crystal & symmetry & case & lab value & functional & E$_{vac}$ − E$_{F}$ [eV] \\
\hline
Fe5Al4Si & C2/m & (10-2) surface & - & r2SCAN & 4.66 \\
Pt$_{2}$YLi$_{3}$(0001) surface & P$\bar{3}$m1, #164 & - & - & r2SCAN & 2.84 \\
Sm3GaC & Pm-3m & (211) surface & - & r2SCAN & 2.93 \\
Ga$_{2}$Fe$_{5}$Si(100) surface & I4/mmm, #139 & - & - & r2SCAN & 4.56 \\
fcc calcium metal(110) surface & Fm$\bar{3}$m, #225 & - & Ca (Fm-3m): work function 2.9 eV (photoelectric, photocathode table) & r2SCAN & 2.85 \\
GaNi$_{8}$As$_{2}$(121) surface & Immm, #71 & no spin & - & PBEsol & 4.71 \\
BaPtIn2 & Cmcm & (041) surface & - & r2SCAN & 3.11 \\
VSc$_{6}$O$_{12}$(0001) surface & R$\bar{3}$, #148 & - & - & r2SCAN & 6.56 \\
CrNbSc$_{2}$C$_{3}$(001) surface & Cmcm, #63 & no spin & - & r2SCAN & 3.80 \\
Ru2MoAl & Fm-3m & (110) surface & - & r2SCAN & 4.73 \\
NiLaAs(10$\bar{1}$4) surface & P6$_{3}$/mmc, #194 & no spin & - & r2SCAN & 3.25 \\
Ru$_{2}$NbSc(110) surface & Fm$\bar{3}$m, #225 & - & - & r2SCAN & 4.20 \\
NaNi4As3 & P4/mmm & (102) surface, no spin & - & r2SCAN & 4.24 \\
Pt$_{2}$Pd$_{3}$La(201) surface & Cmmm, #65 & - & - & LDA & 4.76 \\
ordered Hf$_{0.5}$Ti$_{0.5}$Ru(102) surface & P4/mmm, #123 & - & - & r2SCAN & 4.42 \\
Ho2Nb3Si4 & Pnma & (101) surface & - & r2SCAN & 3.56 \\